First-principles data

crystal  theory  remark  0 K thermochemical limit for the reaction [eV]
gas-phase dissociative electron attachment e⁻ + IrCp(CO)(PF3) → IrCp(CO)⁻ + PF3  B2GP-PLYP-D3(BJ)//ωB97X-D3(BJ)  not checked against measurements  1.47
appearance of O⁺ from gaseous CrO2F2 under electron impact (co-products: CrOF2 + 2 e⁻)  B2GP-PLYP-D3(BJ)//ωB97X-D3(BJ)  not checked against measurements; the double hybrid and the other functionals disagree; spin-contaminated  19.69